Calculated properties

At the r2SCAN meta-GGA level, Al2Pt2Eu (space group P4/nmm) shows an energy of formation of -1.12 eV/atom.
At the G0W0@r2SCAN level, Ni2CdO3 (space group P-3m1) (start: r²SCAN) shows a band gap by G0W0 from r2SCAN of 1.98 eV, a least direct gap within one spin by G0W0 from r2SCAN of 2.04 eV, a splitting of the conduction edge between the spins by G0W0 from r2SCAN of 0.00 eV and a splitting of the valence edge between the spins by G0W0 from r2SCAN of 0.00 eV.